{"compound": "O hopping along O-Si⁴⁺-O in amorphous SiO2, model B (around 50: Si-O-Si 129° and 134°) at -2.1% strain", "method": "HSE06", "formation energy E_f relative to the atom in bulk crystalline Si [eV]": 4.31, "migration barrier height ΔEm [eV]": 2.12}
{"compound": "the insertion of CF2 into H3Si-Cl", "method": "ωB97M-V (PySCF, def2-TZVPD)", "complex binding energy [kJ mol⁻¹]": 6.12, "insertion barrier relative to separated reactants [kJ mol⁻¹]": 49.76, "reaction energy E_rxn [kJ mol⁻¹]": -85.57}
{"compound": "a (21-30) grain boundary in Ru, second form, with its tight atom taken out, in a 2-fold cell", "method": "PET-MAD (a learned potential)", "average segregation energy per defect [eV]": -0.144, "grain-boundary energy γGB [J/m2]": 2.16, "excess volume Vex [Å]": 0.365}
{"compound": "As for Si in plane 1 (site 1, with 4 Si as neighbours) at a contact of amorphous Y0.33Si0.67 on Si, sample 4", "method": "a tunnelling model on HSE06 + SOC", "log₁₀(ρc in Ω·cm²)": -8.99}
{"compound": "a (10-11) grain boundary in Ru with O in hole 1 and O in hole 2, in a 2-fold cell", "method": "LDA (SIESTA, unrelaxed, minimal basis)", "specific grain boundary resistance [fΩ m²]": 0.4331}
{"compound": "chemisorbed oxygen on Ni(111)", "method": "PET-MAD (a learned potential)", "O adatom adsorption energy (1/4 ML) [eV]": -3.59, "oxygen adsorption energy for the coverage step from 1/4 to 1/2 ML [eV]": -2.61, "adsorption energy E_ads of the O added between 1/2 and 1 ML [eV]": -0.82, "out-of-plane O vibration frequency at 1/4 monolayer [cm-1]": 543}
{"compound": "Si hopping along Si²⁺-O-Si⁴⁺ at a Si(001)/SiO2 interface, model A (across 19: Si-O-Si 144°)", "method": "PET-MAD (a learned potential)", "formation energy E_f relative to the atom in bulk crystalline Si [eV]": 4.01, "site energy difference (final site minus initial site) [eV]": 0.175}
{"compound": "Sb for Si in plane 5 (site 3, with 1 Ge and 3 Si as neighbours) at a contact of amorphous Ti0.50(Si,Ge)0.50 on Si0.5Ge0.5, wide sample 3", "method": "PET-MAD (a learned potential, unrelaxed)", "energy change on segregation from the bulk [eV]": -0.15}
{"compound": "sample 4 of the a-Ti0.33(Si,Ge)0.67/Si0.5Ge0.5 contact stack with B in place of Si in the amorphous layer (site 7, coordination shell of 4 Ti, 2 Ge and 2 Si)", "method": "PET-MAD (a learned potential, unrelaxed)", "energy change on segregation from the bulk [eV]": -0.259}
{"compound": "Ga hopping along Si¹⁺-Si³⁺-O at a rough Si(001)/SiO2 interface (entry 5: Si-Si 2.34 Å, Si-O-Si 128°) with charge +2", "method": "PET-MAD (a learned potential)", "site energy difference (final site minus initial site) [eV]": 0.684, "migration barrier height ΔEm [eV]": 1.14}
{"compound": "a Σ13(320) grain boundary in Cu with C in hole 1 and O in hole 3 and C for its roomy atom", "method": "PET-MAD (a learned potential)", "average segregation energy per defect [eV]": -0.894, "excess volume Vex [Å]": 1.47}
{"compound": "a Σ27(115) grain boundary in Cu, second form, with S in hole 3", "method": "r2SCAN", "average segregation energy per defect [eV]": -0.49, "grain-boundary energy γGB [J/m2]": 0.34, "excess volume Vex [Å]": 1.14, "specific grain boundary resistance [fΩ m²]": 0.6629}
{"compound": "Rh Σ11(113) grain boundary with P at interstitial site 1", "method": "PET-MAD (a learned potential, grain ang: 18, relaxed ang: 12)", "average segregation energy per defect [eV]": -1.09, "grain-boundary energy γGB [J/m2]": -1.02, "excess volume Vex [Å]": 1.02}
{"compound": "In for Si in plane 3 (site 2, with 4 Si as neighbours) at a contact of amorphous Ti0.50Si0.50 on Si, sample 11", "method": "a tunnelling model on r2SCAN (VASP, relaxed, spin orbit: False)", "log₁₀(ρc in Ω·cm²)": -9.11}
{"compound": "Si⁰–Si²⁺–O diffusion pathway for antimony at the interface between (111) silicon and SiO2 (model A, entry 20: Si–Si = 2.39 Å, Si–O–Si = 135°) subjected to -7.0% strain", "method": "PET-MAD (a learned potential)", "formation energy E_f relative to the atom in bulk crystalline Si [eV]": 3.63, "site energy difference (final site minus initial site) [eV]": -0.313}
{"compound": "O2/Ti(0001) (θO = 3/4 ML)", "method": "r2SCAN (our DFT code)", "E_act (O2 diss.) [eV]": 0.00, "dissociative ΔE_ads of O2 [eV]": -10.6, "work function of the surface without the incoming O2 [eV]": 4.63}